{"compound": "NbVAu8", "space_group": "#65", "method": "SCAN+rVV10", "DOS near EF (about ±0.2 eV) [states/eV per atom]": 0.398, "spin polarization near the Fermi level [%]": -20.39, "maximum spin magnetic moment on a single atom [μ_B]": 1.601}
{"compound": "RbCd4P2Sb", "space_group": "R-3m", "system": "on the lattice of RbCd4P2As", "method": "PBEsol", "DOS near EF (about ±0.2 eV) [states/eV per atom]": 0.067}
{"compound": "WPd2", "space_group": "#71", "method": "PBEsol", "DOS near EF (about ±0.2 eV) [states/eV per atom]": 0.569, "⟨vF⟩ [10⁵ m/s]": 4.957, "VRH shear modulus G [GPa]": 122.3, "Hill Young's modulus EH [GPa]": 318.9, "VRH Poisson's ratio": 0.304, "vL (polycrystal) [km/s]": 5.373}
{"compound": "Y4Au3Li", "space_group": "P4/mmm", "system": "+1.2% biaxial strain in the (001) plane", "method": "r2SCAN", "DOS near EF (about ±0.2 eV) [states/eV per atom]": 0.589, "strain energy [meV/atom]": 2.716, "⟨σ∥⟩ (tension positive) [GPa]": 1.451}